adsorbate-free cubic-phase TaN(100) with structural distortion, C atom (bonded to H, 2 C and Co; one of 4 alike) of intact adsorbed CoCp2, coverage 0.65 per nm² by PBEsol ΔSCF on r2SCAN+rVV10 geometries (remark: its lab check passed, but had no case like this; the thin slab distorts; the surface is metastable, as it has a lower form; partly dissociated, with a bond stretched by over 18%; the slab is probably too thin, so it may be 0.4 eV off) → core-level C 1s binding energy (from the Fermi level, calibrated to one measured line) 284.29 eV
chlorine-passivated Si0.5Ge0.5(100)-2×1 surface (one Cl on each dimer atom), C atom (in C4H10Ga; bonded to 3 H and C; one of 2 alike) of reacted GaEt3 (split into C4H10ClGa (with Cl from the slab, on Cl) and C2H5 (on Ge)), coverage 0.82 per nm² by r2SCAN ΔSCF on r2SCAN+rVV10 geometries (remark: its lab check passed, but had no case like this; one random arrangement of the alloy; other products may be lower) → core-level C 1s binding energy (from the vacuum level of the adsorbate-free surface, calibrated to one measured line) 290.06 eV
adsorbate-free Al(111), C atom (in C6H7; bonded to 3 H and C) of reacted Pt(MeCp)Me3 (split into C3H9Pt (on Al) and C6H7 (on Al)), coverage 0.91 per nm² by RPBE ΔSCF on r2SCAN+rVV10 geometries (remark: its lab check passed, but had no case like this; other products may be lower; the hole is probably overscreened in this small cell; a charge-transfer final state, so the main line may lie higher) → core-level C 1s binding energy (from the Fermi level, calibrated to one measured line) 285.56 eV
hydroxylated α-Al2O3(0001), with 15.3 bridging OH per nm², C atom (in a molecule with no bond to the surface; bonded to 2 H, N and C; one of 2 alike) of intact adsorbed trimethyl(pyrrolidino)silane, coverage 0.73 per nm² by HSE06 ΔSCF on r2SCAN+rVV10 geometries (remark: its lab check passed, but had no case like this) → core-level C 1s binding energy (from the vacuum level of the adsorbate-free surface, calibrated to one measured line) 290.17 eV
OH-terminated m-HfO2(-111) (terminal OH: 2.3 nm⁻², bridging OH: 2.3 nm⁻²), C atom (in C3H7AlO; bonded to 3 H and C; one of 2 alike) of the adsorbed product of the step O-H* + O-AlMe(OiPr)* → (O)2Al(OiPr)* + CH4 (earlier: AlMe2(OiPr) monomer binds at O-H and loses Me as CH4), coverage 0.76 per nm² by r2SCAN ΔSCF on r2SCAN+rVV10 geometries (remark: its lab check passed, but had no case like this; the product may have lower forms) → core-level C 1s binding energy (from the vacuum level of the adsorbate-free surface, calibrated to one measured line) 289.79 eV
bare Cu(111), C atom (bonded to 2 H, O and C; one of 3 alike) of intact adsorbed (3-aminopropyl)triethoxysilane, coverage 0.67 per nm² by PBEsol ΔSCF on r2SCAN+rVV10 geometries (remark: its lab check passed, but had no case like this) → core-level C 1s binding energy (from the Fermi level, calibrated to one measured line) 286.07 eV
bare wurtzite ZnO(10-10), C atom (in C4H10N; bonded to 3 H and C; one of 2 alike) of the adsorbed product of the step SiH2(NEt2)2 → SiH2(NEt2)* + NEt2*, coverage 0.75 per nm² by r2SCAN ΔSCF on r2SCAN+rVV10 geometries (remark: its lab check passed, but had no case like this; the product may have lower forms) → core-level C 1s binding energy (from the vacuum level of the adsorbate-free surface, calibrated to one measured line) 289.80 eV
bare InP (110) substrate, C atom (bonded to 3 H and N; one of 8 alike) of intact adsorbed Hf(NMe2)4, coverage 0.68 per nm² by r2SCAN ΔSCF on r2SCAN+rVV10 geometries (remark: its lab check passed, but had no case like this) → core-level C 1s binding energy (from the vacuum level of the adsorbate-free surface, calibrated to one measured line) 290.40 eV
amorphous InGaZnO4 bearing 6.9 OH groups per square nanometer, C atom (in a molecule with no bond to the surface; bonded to O and W; one of 6 alike) of intact adsorbed W(CO)6, coverage 0.86 per nm² by PBEsol ΔSCF on r2SCAN+rVV10 geometries (remark: its lab check passed, but had no case like this; one small patch, and a learned potential made the glass; the surface is metastable, as it has a lower form) → core-level C 1s binding energy (from the vacuum level of the adsorbate-free surface, calibrated to one measured line) 292.26 eV
bare TiN (100) substrate, C atom (bonded to 3 H and C) of intact adsorbed RuCpEt(CO)2, coverage 0.86 per nm² by PBEsol ΔSCF on r2SCAN+rVV10 geometries (remark: its lab check passed, but had no case like this; the hole is probably overscreened in this small cell) → core-level C 1s binding energy (from the Fermi level, calibrated to one measured line) 285.41 eV
bare Ir(111), C atom (bonded to N and 3 C) of intact adsorbed Ta(NtBu)(NEt2)3, coverage 0.63 per nm² by RPBE ΔSCF on r2SCAN+rVV10 geometries (remark: its lab check passed, but had no case like this) → core-level C 1s binding energy (from the Fermi level, calibrated to one measured line) 285.79 eV
amorphous SiO2 bearing 4.1 OH groups per square nanometer, C atom (in C2H8NSi; bonded to 3 H and C) of the adsorbed product of the step O-SiH2(NEt2)* → O-SiH2(NHEt)* + CH2=CH2 (earlier: SiH2(NEt2)2 binds at O-H and loses NEt2 as HNEt2), coverage 0.69 per nm² by HSE06 ΔSCF on r2SCAN+rVV10 geometries (remark: its lab check passed, but had no case like this; one small patch, and a learned potential made the glass; the surface is metastable, as it has a lower form; the product may have lower forms) → core-level C 1s binding energy (from the vacuum level of the adsorbate-free surface, calibrated to one measured line) 290.16 eV